Formula; System; Theory; Remark; Result
tetragonal (P4mm) PbTiO3(001) sandwiched between short-circuited Au(001) electrodes; 17 cation planes thick, ending in PbO, fcc Au strained to fit the film, abrupt single-domain model; RPBE on r2SCAN+rVV10 geometries; "the same calculation in HSE06 missed its lab check; the electrode is strained by up to 5.7%"; "electron SBH at the interface on the tail side of the polarization vector 1.36 eV; Φ_n (P pointing toward the interface) 0.31 eV; hole Schottky barrier height with polarization pointing away from the interface 0.36 eV; Schottky barrier for holes Φ_Bp (P toward the contact) 1.41 eV"
shorted thin-film capacitor of wurtzite-structured Al0.67Sc0.33N(0001) with Ti-terminated TiN(111) as top and bottom electrodes; 8 cation planes thick, ordered alloy with zigzag chains of the rarer cation, rock-salt TiN strained to fit the film, abrupt single-domain model, with Pt in place of the metal of the electrode's first plane at its top interface, polarized toward the top interface; r2SCAN+rVV10; "the same calculation in HSE06 missed its lab check; the electrode is strained by up to 5.6%; an electrode reconstructed"; "electron SBH at the interface on the tail side of the polarization vector 0.69 eV; Φ_n (P pointing toward the interface) 2.33 eV; hole Schottky barrier height with polarization pointing away from the interface 2.68 eV; Schottky barrier for holes Φ_Bp (P toward the contact) 1.04 eV"
short-circuited asymmetric capacitor of tetragonal BaTiO3 (001) (P4mm) on SrRuO3(001) with SrO termination, topped by Pt(001); 17 cation planes thick, ending in TiO2, cubic perovskite SrRuO3 and fcc Pt strained to fit the film, abrupt single-domain model, polarized away from the top interface; PBEsol on r2SCAN+rVV10 geometries; "the same calculation in HSE06 missed its lab check; sensitive to spin; a band edge is near the Fermi level in r2SCAN+rVV10, so carriers may spill into the film"; "electron SBH at the interface on the tail side of the polarization vector 0.26 eV; Φ_n (P pointing toward the interface) 0.00 eV; hole Schottky barrier height with polarization pointing away from the interface 1.56 eV; Schottky barrier for holes Φ_Bp (P toward the contact) 1.82 eV"
shorted FeCAP made of (001)-oriented Pca21 Hf0.5Zr0.5O2 and W(110) electrodes; 8 cation planes thick, ordered alloy, bcc W strained to fit the film, single domain, polarization counted from cubic fluorite, with Ga in place of all the outermost cations and 1/2 O removed for each outermost cation at its top interface, polarized toward the top interface; PBEsol on r2SCAN+rVV10 geometries; "the same calculation in HSE06 missed its lab check; an interface reacted"; "electron SBH at the interface on the tail side of the polarization vector 1.31 eV; Φ_n (P pointing toward the interface) 1.63 eV; hole Schottky barrier height with polarization pointing away from the interface 2.72 eV; Schottky barrier for holes Φ_Bp (P toward the contact) 2.40 eV"
short-circuited asymmetric capacitor of tetragonal PbTiO3 (001) (P4mm) on SrRuO3(001) with SrO termination, topped by Ir(001); 17 cation planes thick, ending in TiO2, cubic perovskite SrRuO3 and fcc Ir strained to fit the film, abrupt single-domain model, polarized away from the top interface, reached by spontaneous reversal from the opposite polarity; TASK on r2SCAN+rVV10 geometries; "the same calculation in HSE06 missed its lab check; carriers spilled into the film in r2SCAN+rVV10, so barriers and fields reflect a pinned band edge, not the interface"; "electron SBH at the interface on the tail side of the polarization vector 0.68 eV; Φ_n (P pointing toward the interface) -0.32 eV; hole Schottky barrier height with polarization pointing away from the interface 1.82 eV; Schottky barrier for holes Φ_Bp (P toward the contact) 2.83 eV"
polar Pca2_1 ZrO2(001) slab between the C faces of two TaC(111) electrodes shorted together; 8 cation planes thick, rock-salt TaC strained to fit the film, abrupt single-domain model, polarization counted from cubic fluorite; TASK on r2SCAN+rVV10 geometries; "the same calculation in HSE06 missed its lab check; an electrode reconstructed"; Φ_n (P pointing toward the interface) 2.64 eV
tetragonal (P4mm) KNbO3(001) sandwiched between short-circuited Fe(001) electrodes; 17 cation planes thick, ending in NbO2, bcc Fe strained to fit the film, abrupt single-domain model; RPBE on r2SCAN+rVV10 geometries; "the same calculation in HSE06 missed its lab check; sensitive to the k-mesh; carriers spilled into the film in r2SCAN+rVV10, so barriers and fields reflect a pinned band edge, not the interface"; "electron SBH at the interface on the tail side of the polarization vector 0.25 eV; Φ_n (P pointing toward the interface) -0.42 eV; hole Schottky barrier height with polarization pointing away from the interface 1.38 eV; Schottky barrier for holes Φ_Bp (P toward the contact) 2.05 eV"
wurtzite Al0.67Sc0.33N(0001) grown on W(110) and capped with Al(111), under short-circuit conditions; 8 cation planes thick, ordered alloy with zigzag chains of the rarer cation, bcc W and fcc Al strained to fit the film, abrupt single-domain model, polarized toward the top interface; RPBE on r2SCAN+rVV10 geometries; the same calculation in HSE06 missed its lab check; "electron SBH at the interface on the tail side of the polarization vector 0.77 eV; Φ_n (P pointing toward the interface) 0.98 eV; hole Schottky barrier height with polarization pointing away from the interface 2.18 eV; Schottky barrier for holes Φ_Bp (P toward the contact) 1.98 eV"
short-circuited capacitor of tetragonal P4mm PbZr0.5Ti0.5O3(001) with O-terminated RuO2(101) electrodes; 11 cation planes thick, ending in (Zr,Ti)O2, ordered alloy, rutile RuO2 strained to fit the film, abrupt single-domain model; HSE06 band edges on the r2SCAN+rVV10 line-up; "this method missed its lab check; the electrode is strained by up to 5.5%; an electrode reconstructed; sensitive to spin"; "electron SBH at the interface on the tail side of the polarization vector 2.62 eV; Φ_n (P pointing toward the interface) 1.44 eV; hole Schottky barrier height with polarization pointing away from the interface 0.95 eV; Schottky barrier for holes Φ_Bp (P toward the contact) 2.13 eV"
short-circuited IrAl/PbZr0.5Ti0.5O3/IrAl (001) heterostructure with Ir-terminated IrAl and with PbZr0.5Ti0.5O3 in the tetragonal P4mm phase; 17 cation planes thick, ending in PbO, ordered alloy, CsCl-type IrAl strained to fit the film, abrupt single-domain model; HSE06 band edges on the r2SCAN+rVV10 line-up; "this method missed its lab check; the electrode is strained by up to 5.7%"; "electron SBH at the interface on the tail side of the polarization vector 1.40 eV; Φ_n (P pointing toward the interface) 1.59 eV; hole Schottky barrier height with polarization pointing away from the interface 2.12 eV; Schottky barrier for holes Φ_Bp (P toward the contact) 1.94 eV"
polar Pca2_1 Hf0.5Zr0.5O2(001) slab between the O faces of two IrO2(100) electrodes shorted together; 8 cation planes thick, ordered alloy, rutile IrO2 strained to fit the film, abrupt single-domain model, polarization counted from cubic fluorite, with 1/2 N added for each outermost cation at its top interface, polarized toward the top interface; PBEsol on r2SCAN+rVV10 geometries; the same calculation in HSE06 missed its lab check; "electron SBH at the interface on the tail side of the polarization vector 3.05 eV; Φ_n (P pointing toward the interface) 2.31 eV; hole Schottky barrier height with polarization pointing away from the interface 0.94 eV; Schottky barrier for holes Φ_Bp (P toward the contact) 1.68 eV"
shorted FeCAP made of (001)-oriented Pca21 ZrO2 and Mo(110) electrodes; 8 cation planes thick, bcc Mo strained to fit the film, abrupt single-domain model, polarization counted from cubic fluorite, with 1 O added for each outermost cation at its top interface, polarized toward the top interface; PBEsol on r2SCAN+rVV10 geometries; the same calculation in HSE06 missed its lab check; "electron SBH at the interface on the tail side of the polarization vector 1.16 eV; Φ_n (P pointing toward the interface) 1.20 eV; hole Schottky barrier height with polarization pointing away from the interface 2.68 eV; Schottky barrier for holes Φ_Bp (P toward the contact) 2.64 eV"
tetragonal (P4mm) PbTiO3(001) sandwiched between short-circuited Al(001) electrodes; 16 cation planes thick, ending in TiO2 below and PbO above, fcc Al strained to fit the film, abrupt single-domain model, polarized toward the top interface; TASK on r2SCAN+rVV10 geometries; "the same calculation in HSE06 missed its lab check; carriers spilled into the film in r2SCAN+rVV10, so barriers and fields reflect a pinned band edge, not the interface"; "electron SBH at the interface on the tail side of the polarization vector -0.21 eV; Φ_n (P pointing toward the interface) 0.40 eV; hole Schottky barrier height with polarization pointing away from the interface 2.78 eV; Schottky barrier for holes Φ_Bp (P toward the contact) 2.17 eV"
shorted thin-film capacitor of wurtzite-structured Zn0.67Mg0.33O(0001) with V-terminated VN(111) as top and bottom electrodes; 8 cation planes thick, ordered alloy with zigzag chains of the rarer cation, rock-salt VN strained to fit the film, single domain; PBEsol with a finer k-mesh on r2SCAN+rVV10 geometries; "the same calculation in HSE06 missed its lab check; an electrode reconstructed; an interface reacted; carriers spilled into the film in r2SCAN+rVV10, so barriers and fields reflect a pinned band edge, not the interface"; "electron SBH at the interface on the tail side of the polarization vector -1.16 eV; Φ_n (P pointing toward the interface) 0.09 eV; hole Schottky barrier height with polarization pointing away from the interface 2.75 eV; Schottky barrier for holes Φ_Bp (P toward the contact) 1.50 eV"
shorted FeCAP made of (001)-oriented Pca21 Hf0.5Zr0.5O2 and Mo(110) electrodes; 8 cation planes thick, ordered alloy, bcc Mo strained to fit the film, abrupt single-domain model, polarization counted from cubic fluorite, with Nb in place of the metal of the electrode's first plane at its top interface, polarized away from the top interface; HSE06 band edges on the r2SCAN+rVV10 line-up; this method missed its lab check; "electron SBH at the interface on the tail side of the polarization vector 1.47 eV; Φ_n (P pointing toward the interface) 2.05 eV; hole Schottky barrier height with polarization pointing away from the interface 4.30 eV; Schottky barrier for holes Φ_Bp (P toward the contact) 3.72 eV"
wurtzite Al0.86Sc0.14N(0001) film sandwiched between two Ta(111) electrodes under short-circuit boundary conditions; 8 cation planes thick, ordered alloy with zigzag chains of the rarer cation, bcc Ta strained to fit the film, abrupt single-domain model; PBEsol with a finer k-mesh on r2SCAN+rVV10 geometries; "the same calculation in HSE06 missed its lab check; an electrode reconstructed"; "electron SBH at the interface on the tail side of the polarization vector 1.38 eV; Φ_n (P pointing toward the interface) 1.29 eV; hole Schottky barrier height with polarization pointing away from the interface 1.87 eV; Schottky barrier for holes Φ_Bp (P toward the contact) 1.96 eV"
a shorted capacitor of polar (Pca21) Hf0.5Zr0.5O2 (001) on Ti-ended TiN(111) and under Ir(111); 8 cation planes thick, ordered alloy, rock-salt TiN and fcc Ir strained to fit the film, abrupt single-domain model, polarization counted from cubic fluorite, polarized toward the top interface; RPBE on r2SCAN+rVV10 geometries; "the same calculation in HSE06 missed its lab check; the top electrode is strained by up to 6.9%"; "electron SBH at the interface on the tail side of the polarization vector 1.02 eV; Φ_n (P pointing toward the interface) 2.67 eV; hole Schottky barrier height with polarization pointing away from the interface 3.18 eV; Schottky barrier for holes Φ_Bp (P toward the contact) 1.53 eV"
a shorted capacitor of wurtzite Al0.67Sc0.33N (0001) on Pt(111) and under W-ended WN(0001); 8 cation planes thick, ordered alloy with zigzag chains of the rarer cation, fcc Pt and NiAs-type WN strained to fit the film, abrupt single-domain model, polarized toward the top interface; LDA on r2SCAN+rVV10 geometries; the same calculation in HSE06 missed its lab check; "electron SBH at the interface on the tail side of the polarization vector 1.47 eV; Φ_n (P pointing toward the interface) 1.16 eV; hole Schottky barrier height with polarization pointing away from the interface 1.23 eV; Schottky barrier for holes Φ_Bp (P toward the contact) 1.54 eV"
wurtzite Al0.67Sc0.33N(0001) film sandwiched between two Pt(111) electrodes under short-circuit boundary conditions; 8 cation planes thick, ordered alloy with zigzag chains of the rarer cation, fcc Pt strained to fit the film, single domain, with In in place of all the outermost cations at its top interface, polarized toward the top interface; spin-polarized r2SCAN+rVV10 on geometries relaxed without spin; "the same calculation in HSE06 missed its lab check; a band edge is near the Fermi level in r2SCAN+rVV10, so carriers may spill into the film"; "electron SBH at the interface on the tail side of the polarization vector 2.00 eV; Φ_n (P pointing toward the interface) 3.37 eV; hole Schottky barrier height with polarization pointing away from the interface 1.44 eV; Schottky barrier for holes Φ_Bp (P toward the contact) 0.07 eV"
MFM capacitor at 0 V (ferroelectric: Pca21 Hf0.5Zr0.5O2 (001), both electrodes: Si-terminated CoSi2 (001)); 8 cation planes thick, ordered alloy, fluorite-type CoSi2 strained to fit the film, abrupt single-domain model, polarization counted from cubic fluorite, with 1/2 O removed for each outermost cation at its top interface, polarized away from the top interface; LDA on r2SCAN+rVV10 geometries; "the same calculation in HSE06 missed its lab check; the electrode is strained by up to 5.1%"; "electron SBH at the interface on the tail side of the polarization vector 1.43 eV; Φ_n (P pointing toward the interface) 1.30 eV; hole Schottky barrier height with polarization pointing away from the interface 2.55 eV; Schottky barrier for holes Φ_Bp (P toward the contact) 2.68 eV"
shorted capacitor of polar (Pca21) Hf0.5Zr0.5O2 (001) on Ti-ended TiN(111) and under RuAl(110); 8 cation planes thick, ordered alloy, rock-salt TiN and CsCl-type RuAl strained to fit the film, abrupt single-domain model, polarization counted from cubic fluorite, polarized away from the top interface; r2SCAN+rVV10; "the same calculation in HSE06 missed its lab check; the film became distorted at an interface"; "electron SBH at the interface on the tail side of the polarization vector 1.52 eV; Φ_n (P pointing toward the interface) 0.37 eV; hole Schottky barrier height with polarization pointing away from the interface 3.05 eV; Schottky barrier for holes Φ_Bp (P toward the contact) 4.19 eV"
a shorted capacitor of polar (Pca21) Hf0.5Zr0.5O2 (111) between Ru(0001) electrodes; 6 cation planes thick, ordered alloy, hcp Ru strained to fit the film, abrupt single-domain model, polarization counted from cubic fluorite, with Hf in place of all the outermost cations at its top interface, polarized away from the top interface; PBEsol with a finer k-mesh on r2SCAN+rVV10 geometries; the same calculation in HSE06 missed its lab check; "electron SBH at the interface on the tail side of the polarization vector 1.49 eV; Φ_n (P pointing toward the interface) 1.75 eV; hole Schottky barrier height with polarization pointing away from the interface 2.53 eV; Schottky barrier for holes Φ_Bp (P toward the contact) 2.27 eV"
polar Pca2_1 ZrO2(001) slab between the Ti faces of two TiN(111) electrodes shorted together; 8 cation planes thick, rock-salt TiN strained to fit the film, abrupt single-domain model, polarization counted from cubic fluorite, with 1/2 O added and 1/2 H added for each outermost cation at its top interface, polarized away from the top interface; spin-polarized r2SCAN+rVV10 on geometries relaxed without spin; "the same calculation in HSE06 missed its lab check; a band edge is near the Fermi level in r2SCAN+rVV10, so carriers may spill into the film; electrons in the film probably pin an interface's barrier"; "electron SBH at the interface on the tail side of the polarization vector 0.81 eV; Φ_n (P pointing toward the interface) 0.22 eV; hole Schottky barrier height with polarization pointing away from the interface 3.61 eV; Schottky barrier for holes Φ_Bp (P toward the contact) 4.21 eV"
shorted FeCAP made of (111)-oriented Pca21 ZrO2 and Ru(0001) electrodes; 6 cation planes thick, hcp Ru strained to fit the film, abrupt single-domain model, polarization counted from cubic fluorite, with 1/2 O added for each outermost cation at its top interface, polarized toward the top interface; PBEsol with a finer k-mesh on r2SCAN+rVV10 geometries; the same calculation in HSE06 missed its lab check; "electron SBH at the interface on the tail side of the polarization vector 1.43 eV; Φ_n (P pointing toward the interface) 1.90 eV; hole Schottky barrier height with polarization pointing away from the interface 2.40 eV; Schottky barrier for holes Φ_Bp (P toward the contact) 1.94 eV"
a shorted capacitor of wurtzite AlN (0001) between Ru(0001) electrodes; 8 cation planes thick, hcp Ru strained to fit the film, abrupt single-domain model, with 2/3 N added for each outermost cation at its top interface, polarized toward the top interface; RPBE on r2SCAN+rVV10 geometries; the same calculation in HSE06 missed its lab check; "electron SBH at the interface on the tail side of the polarization vector 2.67 eV; Φ_n (P pointing toward the interface) 2.61 eV; hole Schottky barrier height with polarization pointing away from the interface 1.67 eV; Schottky barrier for holes Φ_Bp (P toward the contact) 1.73 eV"
shorted thin-film capacitor of wurtzite-structured Al0.86Sc0.14N(0001) with N-terminated NbN(111) as top and bottom electrodes; 8 cation planes thick, ordered alloy with zigzag chains of the rarer cation, rock-salt NbN strained to fit the film, single domain; RPBE on r2SCAN+rVV10 geometries; "the same calculation in HSE06 missed its lab check; an electrode reconstructed; an interface reacted"; "electron SBH at the interface on the tail side of the polarization vector 2.83 eV; Φ_n (P pointing toward the interface) 2.26 eV; hole Schottky barrier height with polarization pointing away from the interface 0.43 eV; Schottky barrier for holes Φ_Bp (P toward the contact) 0.99 eV"
shorted capacitor of (0001)-oriented wurtzite-type GaN with (001)-oriented, IrO2-terminated SrIrO3 electrodes; 8 cation planes thick, cubic perovskite SrIrO3 strained to fit the film, single domain; r2SCAN+rVV10; "the same calculation in HSE06 missed its lab check; an electrode reconstructed; an interface reacted; sensitive to spin; in GaN, electron barriers came out too high and hole barriers too low"; "electron SBH at the interface on the tail side of the polarization vector 1.28 eV; Φ_n (P pointing toward the interface) 1.10 eV; hole Schottky barrier height with polarization pointing away from the interface 1.04 eV; Schottky barrier for holes Φ_Bp (P toward the contact) 1.22 eV"
a shorted capacitor of wurtzite Zn0.67Mg0.33O (0001) between Ru(0001) electrodes; 8 cation planes thick, ordered alloy with zigzag chains of the rarer cation, hcp Ru strained to fit the film, abrupt single-domain model; PBEsol with a finer k-mesh on r2SCAN+rVV10 geometries; "the same calculation in HSE06 missed its lab check; a band edge is near the Fermi level in r2SCAN+rVV10, so carriers may spill into the film"; "electron SBH at the interface on the tail side of the polarization vector -0.45 eV; Φ_n (P pointing toward the interface) 0.46 eV; hole Schottky barrier height with polarization pointing away from the interface 2.05 eV; Schottky barrier for holes Φ_Bp (P toward the contact) 1.14 eV"
polar Pca2_1 Hf0.5Zr0.5O2(001) slab between the Ti faces of two TiN(111) electrodes shorted together; 8 cation planes thick, ordered alloy, rock-salt TiN strained to fit the film, abrupt single-domain model, polarization counted from cubic fluorite, with 1/2 O added for each outermost cation at its top interface, polarized toward the top interface; r2SCAN+rVV10; "the same calculation in HSE06 missed its lab check; electrons in the film probably pin an interface's barrier"; Φ_n (P pointing toward the interface) 0.48 eV
polar Pca2_1 Hf0.5Zr0.5O2(001) slab between the O faces of two RuO2(100) electrodes shorted together; 8 cation planes thick, ordered alloy, rutile RuO2 strained to fit the film, abrupt single-domain model, polarization counted from cubic fluorite, with 1/2 O removed and 1/2 N added for each outermost cation at its top interface, polarized away from the top interface; PBEsol on r2SCAN+rVV10 geometries; "the same calculation in HSE06 missed its lab check; an electrode reconstructed; sensitive to spin"; "electron SBH at the interface on the tail side of the polarization vector 2.50 eV; Φ_n (P pointing toward the interface) 1.61 eV; hole Schottky barrier height with polarization pointing away from the interface 1.52 eV; Schottky barrier for holes Φ_Bp (P toward the contact) 2.41 eV"
tetragonal (P4mm) PbZr0.5Ti0.5O3(001) sandwiched between short-circuited Pt(001) electrodes; 16 cation planes thick, ending in (Zr,Ti)O2 below and PbO above, ordered alloy, fcc Pt strained to fit the film, abrupt single-domain model, polarized away from the top interface; LDA on r2SCAN+rVV10 geometries; the same calculation in HSE06 missed its lab check; "electron SBH at the interface on the tail side of the polarization vector 1.68 eV; Φ_n (P pointing toward the interface) 0.66 eV; hole Schottky barrier height with polarization pointing away from the interface 0.67 eV; Schottky barrier for holes Φ_Bp (P toward the contact) 1.69 eV"
shorted thin-film capacitor of wurtzite-structured Ga0.67Sc0.33N(0001) with Ti-terminated TiC(111) as top and bottom electrodes; 8 cation planes thick, ordered alloy with zigzag chains of the rarer cation, rock-salt TiC strained to fit the film, single domain; LDA on r2SCAN+rVV10 geometries; "the same calculation in HSE06 missed its lab check; the electrode is strained by up to 6.3%; an interface reacted; rough, as the potential in the film isn't linear"; "electron SBH at the interface on the tail side of the polarization vector 1.02 eV; Φ_n (P pointing toward the interface) 0.60 eV; hole Schottky barrier height with polarization pointing away from the interface 2.04 eV; Schottky barrier for holes Φ_Bp (P toward the contact) 2.46 eV"